Within rev-vdW-DF2, Si2H6 on nickel-terminated δ-Ni2Si(100) (axes b < a < c) with a pre-existing chlorine coverage of 5.7 atoms per nm² (supercell area of 1.05 nm²) (remark: the layer rearranges into a higher form than its reference, and a lower one may exist; it may split as it lands) is found to have a net Bader charge on the adsorbate of 0.16 e, a work function change on adsorption of -0.41 eV and a highest harmonic wavenumber of the adsorbate of 2185 cm-1.

a zero-bias MIM junction of FE HfO2(001) (Pca2_1) with W(110) on both sides (8 cation layers thick, bcc W strained to match the film, single domain with abrupt interfaces, polarization relative to cubic fluorite) was studied in LDA on r2SCAN+rVV10 geometries (remark: the same calculation in r2SCAN+rVV10 missed its lab check; includes any change in the interface's bonding), where its change in the electron barrier on polarization switching (pointing away from the electrode minus toward it) equals -0.44 eV.

Within r²SCAN, a Ga atom (bonded to 4 O; 2.47 Å from the defect) at an O vacancy holding two H (charge +2; as one H on metal and a hydroxyl; the missing O was bonded to 1 In, 1 Ga and 1 Zn; nearest metals Zn at 1.9 Å, Ga at 2.1 Å, In at 2.9 Å, Ga at 3.3 Å and Ga at 3.3 Å) in amorphous In-Ga-Zn-O (In:Ga:Zn = 1:2:1) (remark: such values missed their lab check; a learned potential made the glass) is found to have a quadrupole coupling C_Q of ⁷¹Ga of -21.6 MHz and a field-gradient asymmetry η of 0.88.

polar orthorhombic (Pca21) HfO2 with Y on 12.5% of the cation sites and compensating vacancies on 3.12% of the O sites, with the dopants clustered on neighbouring sites (stress-free, Hf28Y4O62 cell, lowest unconstrained path found for polarization reversal in 32 formula units) was studied in HSE06 on r2SCAN+rVV10 geometries (remark: not checked against measurements), where its switching barrier equals 23.5 meV per formula unit.

Within transition-state theory with Eckart tunneling on PW6B95-D3(BJ)//ωB97X-D3(BJ), the gas-phase conversion of GeClF3 to GeF4 via protonolysis by HF with release of HCl (remark: the same calculation in ωB97M-V missed its lab check on rates) is found to have a log10 of the rate constant in cm³ molecule⁻¹ s⁻¹ (100 °C, high-pressure limit) of -26.3, a log10 of the rate constant in cm³ molecule⁻¹ s⁻¹ (200 °C, high-pressure limit) of -23.5, a log10 of the rate constant in cm³ molecule⁻¹ s⁻¹ (300 °C, high-pressure limit) of -21.7 and a log10 of the rate constant in cm³ molecule⁻¹ s⁻¹ (400 °C, high-pressure limit) of -20.4.

Within r2SCAN+rVV10, the reaction Sn-O + HBr → Sn-Br + H-O of one molecule with one Sn-O bond in SnO2 with an amorphous structure (one bond chosen for a low-lying TS, d(Sn–O) = 2.23 Å, ∠Sn–O–Sn = 99° and 147° from this bond, 6 O on the attacked Sn, 3 Sn on the leaving O) (remark: a learned potential made the glass) is found to have a theoretical gap of the cell at Γ (before the molecule comes) of 1.21 eV.

The 102 O atoms in amorphous In-Ga-Zn-O (In:Ga:Zn = 2:3:1) (quenched, defect-free, sample ID 7) was studied in r²SCAN (remark: not checked against measurements; a learned potential made the glass), where its standard deviation over atoms of the initial-state O 1s shift equals 0.35 eV, its lowest initial-state O 1s binding-energy shift (relative to their mean) equals -0.82 eV and its highest initial-state O 1s binding-energy shift (relative to their mean) equals 0.70 eV.

A C atom (in C4H10AlO; bonded to H, O and 2 C) of the adsorbed product of the step O-H* + AlMe2(OiPr) → O-AlMe(OiPr)* + CH4 on chlorinated α-Al2O3(0001), with 5.1 terminal Cl and 5.1 bridging OH per nm² (coverage 0.73 per nm²) was studied in HSE06 ΔSCF on r2SCAN+rVV10 geometries (remark: its lab check passed, but had no case like this; the product may have lower forms), where its core-level C 1s binding energy (from the vacuum level of the adsorbate-free surface, calibrated to one measured line) equals 293.01 eV.

Mg on Si's site next to P on C's site in 4H-SiC (space group P63mc) (4H polytype, charge +2, C3v symmetry, atom: the defect's Mg, with 4 C and 1 P as neighbours) was studied in r²SCAN (remark: the ground state's spin is unsure), where its single-atom (Einstein) wavenumber (stiffest axis, with all other atoms held) equals 381 cm-1, its single-atom (Einstein) wavenumber (middle axis, with all other atoms held) equals 379 cm-1 and its single-atom (Einstein) wavenumber (softest axis, with all other atoms held) equals 369 cm-1.

an Ir atom inserted into amorphous ZrO2 (in charge state +3, EF = (E_VBM + E_CBM)/2, averaged over the most favourable site per cell) was studied in r²SCAN (remark: not checked against measurements; a learned potential made the glass), where its solution energy (against bulk Ir) equals 2.51 eV and its solution energy (against a free Ir atom) equals -4.60 eV.

SiCl4 on Si-terminated tetragonal MoSi2(112) with 8.1 preadsorbed Cl atoms per nm² (supercell area of 1.24 nm²) was studied in r2SCAN+rVV10//rev-vdW-DF2 (remark: the same calculation in rev-vdW-DF2 missed its lab check on clean surfaces; the surface itself rearranges; the layer has a lower arrangement that the search missed; may include a further rebuilding of the surface), where its adsorption energy (negative if bound) equals -0.37 eV and its change in adsorption energy from the clean surface (positive if weaker) equals 0.06 eV.

The reaction O-Co(C5H5)* + N2H4 → O-Co(NHNH2)* + CpH (co-reactant's ligand exchange; following O-H* + CoCp2 → O-Co(C5H5)* + CpH; the grafted Co is bonded to one O and one OH of the surface) on hydroxylated α-cristobalite SiO2(101) with 4.9 single silanols per nm² (1.63 nm² supercell) was studied in rev-vdW-DF2//r2SCAN+rVV10 (remark: not checked against measurements; its electronic state is in doubt; the reference surface isn't in its lowest form), where its adsorption energy before reaction (negative if bound) equals -1.63 eV, its reaction energy (from the separated reactants to the separated products, at the best site found) equals 1.38 eV and its reaction energy (from the separated reactants to the adsorbed products, before desorption) equals -0.96 eV.

Within r2SCAN on HSE06 geometries, a platinum substitutional on titanium (Pt_{Ti}) in rutile titania (space group No. 136) (charge +1, spin 1/2, about C1 symmetry, nucleus: Ti with 6 O at 1.82 to 2.12 Å, 2.12 Å from the atom with the most spin) (remark: hardly checked against measurements for such a metal; in a test radical the isotropic part was over 25% off the all-electron value) is found to have an isotropic ⁴⁷Ti hyperfine coupling a of 2.21 MHz and an axial ⁴⁷Ti hyperfine coupling b (A∥ = a + 2b) of -0.15 MHz.

Os migration by the vacancy mechanism in CuAl2 (space group I4/mcm) (on Al's site, paired with a vacancy of Al) was studied in r²SCAN, where its Bader charge of Os (in the lowest state) equals -2.60 e, its magnetic moment of Os (in the lowest state) equals 0 μB, its relaxation volume (in the lowest state) equals -9.0 Å³, its shortest Os-Al distance (in the lowest state) equals 2.47 Å and its shortest Os-Cu distance (in the lowest state) equals 2.71 Å.

the reaction Rh(C2H4)2(acac)* → Rh(CH3C(O)CHC(CH2)O)(C2H4)2* + H* on Rh(111) precovered with 10.2 O per nm² (1.57 nm² cell, acac: acetylacetonate) was studied in RPBE//rev-vdW-DF2 (remark: any barrier to entering the layer is left out), where its energy of the transition state relative to the gas-phase reactant equals 2.04 eV.

Within LAK on r2SCAN geometries, an O atom (bonded to 3 In; 3.11 Å from the defect) at interstitial H (charge -1; as H on metal; nearest metals Zn at 1.6 Å, In at 2.3 Å, In at 2.6 Å, Zn at 3.7 Å and Ga at 3.7 Å) in amorphous In-Ga-Zn-O (In:Ga:Zn = 3:1:1) (remark: such values missed their lab check; a learned potential made the glass; usually not the lowest form at this charge; includes a lasting rearrangement of the glass) is found to have a quadrupole coupling C_Q of ¹⁷O of 3.63 MHz.

An O atom (bonded to 3 In; 3.89 Å from the defect) at an O vacancy holding two H (charge 0; as two H on metals; the missing O was bonded to 3 In; nearest metals In at 2.0 Å, In at 2.3 Å, In at 2.5 Å, Zn at 2.9 Å and In at 3.4 Å) in amorphous InZnO_x (In/Zn = 5/1) was studied in r²SCAN (remark: not checked against measurements; a learned potential made the glass; with the core hole its sign may differ), where its initial-state O 1s binding-energy shift (relative to its element's mean in the defect-free film) equals 0.20 eV and its initial-state O 1s binding-energy shift (relative to the same atom without the defect) equals 0.07 eV.

An O atom (neighbours Zn at 1.98 Å (which has 5 O), Zn at 2.03 Å (4 O), In at 2.18 Å (6 O), In at 2.25 Å (6 O)) in amorphous In-Ga-Zn-O (In:Ga:Zn = 5:1:6) (quenched, defect-free, sample ID 7) was studied in HSE06 ΔSCF on r2SCAN geometries (remark: not checked against measurements; a learned potential made the glass), where its core-level O 1s binding-energy shift (relative to its element's mean in the defect-free film) equals -0.06 eV.

the gas-phase reaction between Si(CH3)4 and CF3 yielding Si(CH2)(CH3)3 and CHF3 by abstraction was studied in PW6B95-D3(BJ)//ωB97X-D3(BJ), where its reaction enthalpy at 298 K equals -13.7 kJ/mol.

Randomly placed Mg atoms on Ti sites in TiSi2 (titanium disilicide) (space group No. 70) (11.9 defects per 100 lattice sites, i.e. 36% of the Ti sublattice, static lattice, directionally averaged) was studied in PBEsol + Kubo-Greenwood, where its residual resistivity equals 107 μΩ cm and its residual resistivity per defect concentration equals 9.0 μΩ cm per % of sites.

One NO molecule in As2Se3 with an amorphous structure (at the bottleneck of one simulation cell, centered 1.83 Å from the nearest atom of the unperturbed glass, shortest guest–host contact N···Se 2.56 Å) was studied in PBE0-D3(BJ) on r2SCAN+rVV10 geometries (remark: not checked against measurements; a learned potential made the glass; the search can miss sites where the gas takes an electron or reacts; a lower path may be missing), where its barrier to permeation (highest point of the easiest path through the glass, relative to the free gas) equals 0.75 eV and its barrier to diffusion (highest point of the easiest path through the glass, relative to the lowest site) equals 0.95 eV.

the gas-phase protolysis TaH3Cp2 + CH3OH → TaH3(CH3O)Cp + CpH was studied in transition-state theory with Eckart tunneling on ωB97M-V//ωB97X-D3(BJ) (remark: this method missed its lab check on rates), where its log10 of the reaction probability per collision (100 °C, high-pressure limit) equals -23.9, its log10 of the reaction probability per collision (200 °C, high-pressure limit) equals -19.9, its log10 of the reaction probability per collision (300 °C, high-pressure limit) equals -17.2 and its log10 of the reaction probability per collision (400 °C, high-pressure limit) equals -15.3.

A boron–boron defect pair (B_{Al}–B_{Al}) in AlN (aluminum nitride) (charge +1, C1 symmetry, atom: the defect's B with the longer distance to its nearest N, with 4 N as neighbours) was studied in r²SCAN, where its single-atom (Einstein) wavenumber (stiffest axis, with all other atoms held) equals 707 cm-1, its single-atom (Einstein) wavenumber (middle axis, with all other atoms held) equals 641 cm-1 and its single-atom (Einstein) wavenumber (softest axis, with all other atoms held) equals 572 cm-1.

a free-standing Hf0.5Zr0.5O2 slab (parent phase: polar orthorhombic Pca21, orientation: (001), cation layers: 6) (P ∥ c, Hf/Zr layer-ordered, 1×2 supercell, passivated by 2 OH⁻ on the +P face and 2 H⁺ on the −P face, 2 Lu_Hf + 1 V_O per 53 Å², dopants in the top cation layer of the +P face) was studied in r2SCAN on r2SCAN+rVV10 geometries (remark: the same calculation in r2SCAN+rVV10 missed its lab check; includes a lasting rearrangement of the host; includes a rearrangement of a face with the dopants in the middle), where its segregation energy from the film's middle (negative if favorable) equals -0.021 eV per Lu.

Within TASK on r2SCAN geometries, I_S-doped cubic ZnS (F-43m) at 1.56% S-site occupancy (4.0×10^20 cm^-3) (non-SOC calculation, ordered array of neutral impurities, host at its undoped r2SCAN lattice constants) (remark: not checked against measurements) is found to have a band velocity relative to the undoped band's (corrected for the array's band folding, at the Fermi surface) of 0.99, a spectral weight kept by the unfolded band (at the Fermi surface) of 87 %, a share of the band on I (at the Fermi surface) of 0.3 % and a share of the band on the replaced atom before doping (at the Fermi surface) of 0.9 %.

Randomly placed Ta atoms on W sites in WC (space group P-6m2) (11.8 per 100 lattice sites, or 24% of the W sites) was studied in GGA-PBEsol, where its density equals 15.4 g/cm³ and its volume change from the perfect crystal with as many sites (uncertain by 0.5 points or more) equals 2.2 %.

Within RPBE ΔSCF on r2SCAN+rVV10 geometries, a C atom (bonded to O and Ru, and to 2 W of the surface) of intact adsorbed RuCpEt(CO)2 on pristine tungsten (110) substrate (surface coverage 0.88 nm⁻²) (remark: not checked against measurements) is found to have a core-level C 1s binding-energy shift (relative to C bonded to O and Ru in gaseous RuCpEt(CO)2, after adding the adsorbate-free surface's work function) of -3.00 eV.

One Kr atom in amorphous Ta2O5 was studied in r2SCAN+rVV10 (remark: not checked against measurements; a learned potential made the glass), where its solution energy at the lowest site (from the free gas, negative if bound, median over 5 cells) equals 0.46 eV and its solution energy at the lowest site with zero-point energy (from the free gas, negative if bound, median over 5 cells) equals 0.49 eV.

The open step along [11-2] on the (111) surface of NiSi2 (nickel disilicide) (C1 (fluorite), unreconstructed, vicinal plane: (597), terrace: 13.3 Å wide with a complete Si-Ni-Si top layer, step: one layer high and stoichiometric, edge: most stable in PBEsol at the centre of the chemical potential window, lowest coordination number: 5 (silicon)) was studied in GGA-PBEsol (remark: such dipoles came out smaller than the few measured ones), where its step dipole moment per period (positive if it lowers the work function) equals -0.469 D.

Within ωB97M-V//ωB97X-D3(BJ), the gas-phase dissociative electron attachment e⁻ + AsMe2(OSiMe3) → AsMe(OSiMe3)⁻ + CH3 (remark: not checked against measurements) is found to have a thermochemical threshold energy at 0 K of 1.82 eV.

Pt on Dy's site in bixbyite Dy2O3 (on the 24d site with 6 O neighbours at a mean 2.28 Å) was studied in DD-RSH-CAM (remark: a further charge may be stable), where its lowest stable charge equals -3 e.

An O atom (bonded to 2 In and 1 Ga; 1.79 Å from the defect) at interstitial H (charge -1; as a hydroxyl; nearest metals In at 2.6 Å, In at 2.6 Å, In at 2.7 Å, Ga at 3.1 Å and In at 3.1 Å) in amorphous In-Ga-Zn-O (In:Ga:Zn = 4:1:1) was studied in LAK on r2SCAN geometries (remark: such values missed their lab check; a learned potential made the glass; metals trap two of the electrons, and in HSE06 such forms are almost never as stable as charge +1; includes a lasting rearrangement of the glass), where its quadrupole coupling C_Q of ¹⁷O equals -4.09 MHz.